Computed values

Sr$_3$Ta$_2$O$_8$ in R-3m, #166
functional: DFT (r2SCAN)
energy above the ground-state hull: 95 meV/atom
E$_{coh}$: 6.60 eV per atom
density: 6.11 g cm⁻³
formation energy per atom including spin-orbit coupling: -3.213 eV per atom

Bi$_4$CdS$_7$ in Cm, #8
functional: r2SCAN shifted to the HSE06 gap + spin-orbit coupling
theoretical onset energy in excess of the band gap E$_g$: 0.10 eV
threshold energy for direct absorption of 10 per micrometer: 1.80 eV
linear absorption coefficient (direct transitions, 589 nm): 21 per μm
photovoltaic efficiency limit of a 0.5 μm film from direct optical transitions: 26.7 %

FrCeZnSe$_3$ in Cmcm, #63
functional: r2SCAN+rVV10
magnetization M: 0.00 μB/atom

LiTlCdSe$_3$ in Cm, #8
functional: r2SCAN+rVV10
heat of formation: -0.72 eV per atom

K2HfF6 in C2/c
functional: r2SCAN + spin-orbit coupling
magnitude of the valence-band spin splitting: 0.00 meV
linear-in-k valence-band spin-splitting parameter: 0.00 eV Å
conduction band spin-splitting energy: 0.00 meV
conduction band spin splitting parameter α$_c$: 0.00 eV Å

V$_2$Fe$_3$Zn in P4/mmm, #123
functional: DFT (r2SCAN)
mean combined spin moment of each V atom and the polarization it induces: 1.52 Bohr magnetons

K3Dy2ErO6 in C2/m, No. 12
functional: DFT (r2SCAN)
remark: 4f levels left out
theoretical bandgap: 4.51 eV

PaON in Pnma, #62
functional: DFT (r2SCAN)
V$_{zz}$(Pa): 12.5 ×10²¹ V/m²
Pa-site field-gradient asymmetry parameter: 0.96
V$_{zz}$(O): 0.34 ×10²¹ V/m²
O-site field-gradient asymmetry parameter: 0.70
abs(C$_Q$) for O: 0.210 MHz
max. NQR freq. (O): 0.058 MHz

BaAm(PO4)2 in C2/c
functional: DFT (r2SCAN)
electron effective mass for density of states calculations: 5.6 m₀
effective density of states for electrons at T = 300 K: 3.3e+20 cm⁻³
energy difference from the first conduction band to the next with the same spin: 0.00 eV
exchange splitting between the conduction band minima of the two spin channels: 2.08 eV
effective hole mass: 14 m₀
m$_h$* (DOS): 8.8 m₀

Mg$_3$IrZn$_8$ in R3m, #160
functional: DFT (r2SCAN)
ε′(633 nm): -2.2
ε$_2$ at 633 nm: 41

SrRh$_3$Si$_7$ in R-3c, #167
functional: DFT (r2SCAN)
bare plasma frequency ω$_{pl}$: 2.43 eV
square root of the mean-square Fermi velocity: 3.65 ×10⁵ m/s
ρ·λ: 32.1 ×10⁻¹⁶ Ω m²
ω$_p$,min: 2.03 eV
maximum plasma energy ħω_p: 2.61 eV
electrical resistivity times electron mean free path (ρ·λ) for transport along the best axis: 27.6 ×10⁻¹⁶ Ω m²

Cu$_6$MoO$_8$ in Pm-3, #200
functional: hybrid DFT (HSE06)
theoretical bandgap: 2.52 eV

La$_4$SnBiO in Cmcm, #63
functional: r2SCAN+rVV10
G-modulus: 31.3 GPa
tensile modulus: 79.7 GPa
Poisson coefficient: 0.28
density: 7.19 g cm⁻³
bulk modulus (K): 59.0 GPa
universal elastic anisotropy index: 0.27

LaYCo2 in Amm2
functional: DFT (r2SCAN)
heat of formation: -0.02 eV per atom

Au$_5$Zn$_2$Al$_2$ in C2/m, #12
functional: DFT (r2SCAN)
mean Bader charge on gold atoms: -1.00 e
mean Bader charge on zinc atoms: 0.60 e
mean Bader charge on aluminum atoms: 1.91 e

Zr$_2$CrCoIr$_2$Al$_2$ in P-4m2, #115
functional: DFT (r2SCAN)
Zr magnetic moment: -0.04 Bohr magnetons
Cr magnetic moment: 3.05 Bohr magnetons
Co magnetic moment: -1.64 Bohr magnetons
Al magnetic moment: -0.03 Bohr magnetons

K2MoO3(C2O4)·H2O in P21/c
functional: r2SCAN+U+rVV10
bulk modulus (K): 30.9 GPa

SrMn$_3$(P$_2$O$_7$)$_2$ in P2$_1$/c, #14
functional: r2SCAN+U
bulk modulus K: 89 GPa

Ba$_2$GaTiS$_5$ in Cmc2$_1$, #36
functional: r2SCAN+rVV10
mean combined spin moment of each Ti atom and the polarization it induces: 1 Bohr magnetons

K2ReBr2Cl4 in C2/m
functional: r2SCAN+rVV10 shifted to the HSE06 gap
refractive index along the b axis at 589 nm: 1.93
RI at 589 nm (7° from the c axis): 1.93
589 nm index of refraction with vibration direction approximately normal to (100): 2.03

Sc4Cu2AuZn in R-3m
functional: DFT (r2SCAN)
volume-specific absorption cross-section σ$_{abs}$/V of a small sphere in H₂O (400–700 nm): 23 μm²/μm³
volume-specific absorption cross-section σ$_{abs}$/V of a small sphere in H₂O (700–1350 nm): 9.7 μm²/μm³

Ba$_2$CaAmO$_6$ in P2$_1$/c, #14
functional: hybrid DFT (HSE06)
theoretical bandgap: 2.39 eV

MgS2O7 in P-1
functional: DFT (r2SCAN)
mean Bader basin volume V$_{Bader}$ of Mg: 4.6 Å³
mean Bader basin volume V$_{Bader}$ of S: 3.6 Å³
mean Bader basin volume V$_{Bader}$ of O: 16.2 Å³

Mn2NiPd5 in I4/mmm
functional: DFT (r2SCAN)
bare plasma frequency ω$_{pl}$: 5.72 eV
square root of the mean-square Fermi velocity: 5.24 ×10⁵ m/s
ρ·λ: 9.70 ×10⁻¹⁶ Ω m²
ω$_p$,min: 5.69 eV
maximum plasma energy ħω_p: 5.78 eV
electrical resistivity times electron mean free path (ρ·λ) for transport along the best axis: 9.24 ×10⁻¹⁶ Ω m²

Mg$_3$Pd$_4$ in R-3, #148
functional: DFT (r2SCAN)
mean Bader charge on magnesium atoms: 1.59 e
mean Bader charge on palladium atoms: -1.19 e

Li2CuCl4 in C2/m
functional: DFT (r2SCAN)
electron band mass: 33.00 m₀

Bi$_4$Te$_2$O$_9$Br$_2$ in P4mm, #99
functional: r2SCAN + spin-orbit coupling
magnitude of the valence-band spin splitting: 0.00 meV
conduction band spin-splitting energy: 29 meV
conduction band spin splitting parameter α$_c$: 0.61 eV Å

SrCa$_3$Ru$_2$O$_8$ in Iba2, #45
functional: DFT (r2SCAN)
magnetization: 0.26 T
spin polarization of the density of states at the Fermi level: -100 %

LiH$_3$F$_4$ in R-3c, #167
functional: r2SCAN shifted to the HSE06 gap
static index of refraction (electronic only): 1.35
ε$_{inf}$: 1.81
index of refraction at 589 nm: 1.35
long-wavelength birefringence: 0.069
birefringence Δn at 589 nm: 0.070
constringence: 140

Sr2Eu(AsO4)2 in R-3m
functional: DFT (r2SCAN)
abs(C$_Q$) for Eu: 547 MHz
max. NQR freq. (Eu): 164 MHz
V$_{zz}$(As): -1.73 ×10²¹ V/m²
As-site field-gradient asymmetry parameter: 0.00
abs(C$_Q$) for As: 13.0 MHz
max. NQR freq. (As): 6.50 MHz

Ti11Co4Pt9 in P2/m
functional: DFT (r2SCAN)
bare plasma frequency ω$_{pl}$: 2.44 eV
square root of the mean-square Fermi velocity: 2.34 ×10⁵ m/s
ρ·λ: 21.6 ×10⁻¹⁶ Ω m²
ω$_p$,min: 1.83 eV
maximum plasma energy ħω_p: 3.00 eV
electrical resistivity times electron mean free path (ρ·λ) for transport along the best axis: 15.2 ×10⁻¹⁶ Ω m²

C$_4$H$_{16}$B$_2$N$_2$ in P-1, #2
functional: r2SCAN+rVV10
electron effective mass for density of states calculations: 3.0 m₀
effective density of states for electrons at T = 300 K: 1.3e+20 cm⁻³
energy offset of the second conduction band from the first: 0.10 eV
effective hole mass: 1.3 m₀
m$_h$* (DOS): 1.5 m₀
valence-band effective DOS at 300 K: 4.6e+19 cm⁻³